DFT results

formula & system & method & remark & result \\
\hline
amorphous InGaZnO4 with 6.9 OH per nm² & reaction BuSH → SBu* + H* (by S-H scission; BuSH = butanethiol), 1.16 nm² cell & r2SCAN+rVV10 & not checked against measurements; one patch of a glass that a learned potential made; the slab has a lower form & reaction energy (from the separated reactants to the adsorbed products) -1.76 eV \\
non-crystalline Ga$_2$O$_3$ & O atom (bonded to 3 Ga; 2.61 Å from the defect) at interstitial H (charge -1; as H on metal; nearest metals Ga at 1.6 Å, Ga at 2.0 Å, Ga at 2.7 Å, Ga at 2.8 Å and Ga at 3.2 Å) & HSE06 on r2SCAN geometries & such values missed their lab check; a learned potential made the glass; usually not the lowest form at this charge & quadrupole coupling C_Q of ¹⁷O 7.20 MHz \\